First-principles data

Fe₂Co₃Cu₃ (No. 99), +1.2% (001) biaxial strain by PBE => average volume per atom 11.6 Å³ per atom
wurtzite HgTe (No. 186), +2.4% (112̄0) biaxial strain by PBE => lowest zone-center optical phonon frequency (negative if imaginary) 20.91 cm^-1
In₂SeS (No. 160), shear strain of +2.25% between the [11̄00] and [0001] directions by PBE+D3(BJ) (remark: without LO-TO splitting) => ω_max(Γ) 261 cm^-1
Cu₂InGaO₄ (No. 164) by PBEsol => calculated minimum direct band gap 1.067 eV
FePt₂Ni (No. 47) by optB88-vdW => calculated bandgap energy 0.00 eV
Ga₃AlPAs₃ (No. 160), -1% (0001) biaxial strain by PBE+D4 => electron band mass 0.07 m_0
Cs2Sn2Br3I3 (Pmmm) by PBEsol (remark: doubtful: it includes the strain energy of another functional's geometry) => ΔH_f -1.20 eV/atom
Sc₄InAl₃N₈ (No. 12), uniaxial [100] strain of +1% by PBEsol => electron band mass 0.45 m_0
CuBe₄P₃ (No. 187), under 1 GPa by LAK => density of states within about 0.2 eV of the Fermi energy 0.320 states/eV per atom
Ga₅AlAs₆ (No. 8) by PBE => hole eff. mass (directional harmonic avg.) 0.075 m_0
ZnO (No. 136) by PBE+D3(BJ) => bulk modulus K 124 GPa; vs measured: ZnO (4-coordinated): bulk modulus 142.6 GPa
Ba₄AlGa₃Si₄H₄ (No. 156), at the lattice parameters of Sr₄AlGa₃Si₄H₄ by MACE-MPA-0 (machine-learned potential) (remark: without LO-TO splitting) => ω_max(Γ) 1254 cm^-1
ReMoS₂Te₂ (No. 156), +1% (0001) biaxial strain by PBE+D3(BJ) => average volume per atom 20.2 Å³ per atom
monoclinic ZrO₂ (No. 14) by PBEsol => closest interatomic contact involving zirconium 2.052 Å
L12 Pd3Fe (Pm-3m), +2.4% biaxial strain in the (001) plane, other dimensions held by WC => density of states within about 0.2 eV of the Fermi energy 0.834 states/eV per atom, mean Fermi speed 3.050 10⁵ m/s, electron spin polarization in an energy window around E_F -46.19 %, largest atomic spin magnetic moment 3.367 Bohr magnetons; vs measured: unstrained Pd3Fe (ordered, Pm-3m): ordered moment 3.1 μB (for Fe)
AlCl₃, sheet by PBE => EA 2.43 eV
Cd2HgF6 (C2/m) by GLLB-SC => electron band mass 0.49 m_0
PtSe (No. 84) by PBEsol => ΔH_f -0.28 eV/atom
Pb₃SnC₂ (No. 164) by PBEsol => density of states within about 0.4 eV of the Fermi energy 0.403 states/eV per atom
Pb2NbTiO6 (P4/mmm) by LDA (remark: doubtful: it includes the strain energy of another functional's geometry) => ΔH_f -2.59 eV/atom
YGaN2 (R-3m) by WC => calculated minimum direct band gap 1.907 eV
Mo₂S₃Se, sheet, ε_biax = -1% in plane by LDA => calculated minimum direct band gap 1.737 eV
α-CsPbI₃ by HSE06 => calculated bandgap energy 1.87 eV
Al₂SeS, sheet, ε_biax = -1.5% in plane by PBEsol => calculated minimum direct band gap 2.663 eV